{"compound": "Y2Ni4As3P", "space_group": "P-4m2", "method": "r²SCAN", "electrons per atom (filled shells, As 4p)": 3.8, "band centre from the Fermi level (filled shells, As 4p) [eV]": -4.64, "electrons per atom (filled shells, P 3p)": 3.7, "band centre from the Fermi level (filled shells, P 3p) [eV]": -4.85}
{"compound": "ZrNbMo14", "space_group": "Cmmm, No. 65", "method": "r²SCAN", "interband ε2 (0.5 eV)": 59, "interband ε2 (0.75 eV)": 34, "interband ε2 (1 eV)": 34, "interband ε2 (1.25 eV)": 37, "interband ε2 (1.5 eV)": 34, "interband ε2 (2 eV)": 30}
{"compound": "Ba2Sr3Mg3", "space_group": "Immm, No. 71", "method": "r²SCAN", "formation energy [eV per atom]": 0.0}
{"compound": "LaYS2", "space_group": "R-3m, No. 166", "method": "r²SCAN", "unscreened plasma energy of free electrons [eV]": 5.58, "least unscreened plasma energy over polarisations [eV]": 5.52, "lowest plasmon [eV]": 2.97, "width of clear window above plasmon [eV]": 0.00, "plasmonic quality −ε1/ε2 at 633 nm": 1.8, "sunlight absorbed by an opaque piece [%]": 31}
{"compound": "SrAuGa3", "space_group": "I4mm, No. 107", "method": "r²SCAN", "reflectance (450 nm) [%]": 52, "reflectance (550 nm) [%]": 57, "reflectance (633 nm) [%]": 67, "reflectance (650 nm) [%]": 68}
{"compound": "Ba2HOBr", "space_group": "P3m1, No. 156", "method": "r²SCAN+rVV10 shifted to the HSE06 gap", "refractive index at 589 nm (across c)": 1.88, "refractive index at 589 nm (along c)": 1.89}
{"compound": "NaTlOsF6", "space_group": "P312, No. 149", "method": "r²SCAN", "electron effective mass [electron masses]": 18.00}
{"compound": "Sr3YS4", "space_group": "Cmmm, No. 65", "method": "r²SCAN+rVV10", "elastic constant (C44) [GPa]": 30.9, "elastic constant (C55) [GPa]": 69.5, "elastic constant (C66) [GPa]": 31.6}
{"compound": "ZrFeBC", "space_group": "P4/nmm, No. 129", "method": "r²SCAN", "magnetic moment [μB per atom]": 0.0}
{"compound": "FeBrCl", "space_group": "Cmc21", "method": "r²SCAN+U+rVV10", "magnetic moment [μB per atom]": 0.0}
{"compound": "C8H18N3S3V", "space_group": "P2_1, No. 4", "method": "r²SCAN+SOC", "valence spin splitting [meV]": 0.00, "conduction spin splitting [meV]": 0.00}
{"compound": "Ru3GaGe2", "space_group": "P4/mmm, No. 123", "method": "r²SCAN", "bulk modulus [GPa]": 231}